Calculated properties

| Crystal | Symmetry | Case | Theory | Remark | Result |
|---|---|---|---|---|---|
| SnGe2C3Si2 | P1 | - | DFT (r2SCAN) | - | average volume per atom 14 Å^3/atom |
| In2HfSiO7 | Cm | ε_[001] = +1.6%, uniaxial | DFT-PBEsol | - | average volume per atom 14 Å^3/atom |
| Y2ScBiS6 | C2/m | cell parameters taken from Y2LuScS6 | DFT-PBEsol | doubtful: the gap is so narrow that the bands may be inverted | direction-averaged hole mass m_h (harmonic mean) 0.891 m_0 |
| MnWB | P4/mbm | - | hybrid DFT (HSE06) | doubtful | E_f -0.1 eV per atom |
| WTi2Al3 | Amm2 | - | hybrid DFT (HSE06) | - | D(E) averaged from about 0.2 eV below to about 0.2 eV above E_F 0.429 states/eV per atom |
| ScTiGeN | P-3m1 | - | DFT (r2SCAN) | - | single-crystal elastic constant C33 278.4 GPa; single-crystal elastic constant C44 106.1 GPa; Poisson's ratio ν_H in the Hill approximation 0.256; polycrystalline longitudinal elastic wave velocity v_l 6.965 km/s; speed of sound (shear waves, polycrystal) 3.990 km/s; Debye temperature (elastic) 547.5 K |
| HfWO5 | Pm | (001)-plane biaxial strain: +1% | DFT-PBEsol | doubtful | effective mass of electrons 0.94 m_0 |
| C14H26NiO6 | P-1 | - | PBEsol+DMFT | - | largest long-lived d-shell local moment in the paramagnetic state 1.858 Bohr magnetons; largest instantaneous d-shell magnetic moment 1.900 Bohr magnetons |
| Sr2ZrTiO6 | P21/c | on the lattice of Sr2ZrSnO6 | DFT (LDA) | - | calculated minimum direct band gap 2.425 eV |
| RhPd8 | I4/mmm | (001)-plane biaxial strain: +0.75% | SCAN | - | D(E) averaged from about 0.2 eV below to about 0.2 eV above E_F 2.080 states/eV per atom |
| LiMgPtAs | F-43m | - | RPA@r2SCAN | - | E_f -0.6 eV per atom |
| Sr12Ag2MgIn | Cmmm | - | DFT (r2SCAN) | - | E_f -0.1 eV per atom |
| GaGeBi2 | Fm-3m | - | rMS-RPBEl | - | E_f 0.2 eV per atom |
| C10H22MgN4O16P4 | P-1 | at p = 8 GPa | rVV10 | - | direction-averaged hole mass m_h (harmonic mean) 3.034 m_0 |
| Cs6O2ClBr | Cmmm | - | WC | - | average volume per atom 35 Å^3/atom |
| Ba2BiBr | R-3m | - | SevenNet-l3i5 (machine-learned potential) | - | average volume per atom 42 Å^3/atom |